Q: What does transition-state theory on PBEsol give for an isolated Al adatom at the A step of stepped Pd(111) (square microfacet) (remark: the same calculation in r2SCAN+rVV10 missed its lab check on barriers; the adatom is metastable, as it's lower once it enters or rearranges the surface)?
A: The hop frequency per pathway for crossing the descending step at 25 °C is 140 s⁻¹, the hop frequency per pathway for crossing the descending step at 100 °C is 18000 s⁻¹, the hop frequency per pathway for crossing the descending step at 250 °C is 4.8e+06 s⁻¹ and the hop frequency per pathway for crossing the descending step at 400 °C is 1e+08 s⁻¹.

Task: estimate the transition-state theory on PBEsol result for a single Zn atom adsorbed at the B step edge (triangular microfacet) of Ti(0001) (remark: the same calculation in r2SCAN+rVV10 missed its lab check on barriers; the program warned about an electronic state).
Answer: hop frequency per pathway for crossing the descending step at 25 °C 0.51 s⁻¹, hop frequency per pathway for crossing the descending step at 100 °C 190 s⁻¹, hop frequency per pathway for crossing the descending step at 250 °C 160000 s⁻¹ and hop frequency per pathway for crossing the descending step at 400 °C 6.6e+06 s⁻¹

Task: estimate the transition-state theory on RPBE with r2SCAN+rVV10's prefactor result for a single Bi adatom at a close-packed step of Au(100) (remark: the same calculation in r2SCAN+rVV10 missed its lab check on barriers).
Answer: hop frequency per pathway for crossing the descending step at 25 °C 0.00010 s⁻¹, hop frequency per pathway for crossing the descending step at 100 °C 0.19 s⁻¹, hop frequency per pathway for crossing the descending step at 250 °C 970 s⁻¹ and hop frequency per pathway for crossing the descending step at 400 °C 110000 s⁻¹

Task: estimate the transition-state theory on PBEsol result for a single Zn atom adsorbed at the B step edge (triangular microfacet) of Rh(111) (remark: the same calculation in r2SCAN+rVV10 missed its lab check on barriers).
Answer: hop frequency per pathway for crossing the descending step at 25 °C 180000 s⁻¹, hop frequency per pathway for crossing the descending step at 100 °C 4.8e+06 s⁻¹, hop frequency per pathway for crossing the descending step at 250 °C 2.1e+08 s⁻¹ and hop frequency per pathway for crossing the descending step at 400 °C 1.7e+09 s⁻¹

Q: What does transition-state theory on RPBE with r2SCAN+rVV10's prefactor give for a single In atom adsorbed at the B step edge (triangular microfacet) of Ir(111) (remark: the same calculation in r2SCAN+rVV10 missed its lab check on barriers)?
A: The hop frequency per pathway for crossing the descending step at 25 °C is 7.9e+09 s⁻¹ and the hop frequency per pathway for crossing the descending step at 100 °C is 2.1e+10 s⁻¹.

Q: What does transition-state theory on r2SCAN+rVV10 give for a Bi monomer at a close-packed step on Cu(100) (remark: this method missed its lab check on barriers)?
A: The hop frequency per pathway for crossing the descending step at 25 °C is 1.3e-06 s⁻¹, the hop frequency per pathway for crossing the descending step at 100 °C is 0.0058 s⁻¹, the hop frequency per pathway for crossing the descending step at 250 °C is 82 s⁻¹ and the hop frequency per pathway for crossing the descending step at 400 °C is 16000 s⁻¹.

Task: estimate the transition-state theory on RPBE result for a single Bi adatom at a close-packed step of fcc Co(100) (remark: the same calculation in r2SCAN+rVV10 missed its lab check on barriers).
Answer: hop frequency per pathway for crossing the descending step at 25 °C 0.075 s⁻¹, hop frequency per pathway for crossing the descending step at 100 °C 35 s⁻¹, hop frequency per pathway for crossing the descending step at 250 °C 39000 s⁻¹ and hop frequency per pathway for crossing the descending step at 400 °C 1.9e+06 s⁻¹

Q: What does transition-state theory on PBEsol give for a single Cu adatom at a close-packed step of V(110) (remark: the same calculation in r2SCAN+rVV10 missed its lab check on barriers)?
A: The hop frequency per pathway for crossing the descending step at 25 °C is 0.23 s⁻¹, the hop frequency per pathway for crossing the descending step at 100 °C is 91 s⁻¹, the hop frequency per pathway for crossing the descending step at 250 °C is 86000 s⁻¹ and the hop frequency per pathway for crossing the descending step at 400 °C is 3.8e+06 s⁻¹.

Q: What does transition-state theory on RPBE with r2SCAN+rVV10's prefactor give for a Zr monomer at a close-packed step on Ag(100) (remark: the same calculation in r2SCAN+rVV10 missed its lab check on barriers; the adatom is metastable, as it's lower once it enters or rearranges the surface; functionals disagree on its spin)?
A: The hop frequency per pathway for crossing the descending step at 25 °C is 2.1e-05 s⁻¹, the hop frequency per pathway for crossing the descending step at 100 °C is 0.063 s⁻¹, the hop frequency per pathway for crossing the descending step at 250 °C is 570 s⁻¹ and the hop frequency per pathway for crossing the descending step at 400 °C is 90000 s⁻¹.

Q: What does transition-state theory on r2SCAN+rVV10 give for a single Ni adatom at a close-packed step of Pt(100) (remark: this method missed its lab check on barriers)?
A: The hop frequency per pathway for crossing the descending step at 25 °C is 1.2e-05 s⁻¹, the hop frequency per pathway for crossing the descending step at 100 °C is 0.039 s⁻¹, the hop frequency per pathway for crossing the descending step at 250 °C is 410 s⁻¹ and the hop frequency per pathway for crossing the descending step at 400 °C is 69000 s⁻¹.

Q: What does transition-state theory on RPBE with PBEsol's prefactor give for a Pt monomer at a close-packed step on Nb(110) (remark: the same calculation in r2SCAN+rVV10 missed its lab check on barriers; the slab's magnetism may be an artefact)?
A: The hop frequency per pathway for crossing the descending step at 25 °C is 0.00057 s⁻¹, the hop frequency per pathway for crossing the descending step at 100 °C is 0.68 s⁻¹, the hop frequency per pathway for crossing the descending step at 250 °C is 2200 s⁻¹ and the hop frequency per pathway for crossing the descending step at 400 °C is 190000 s⁻¹.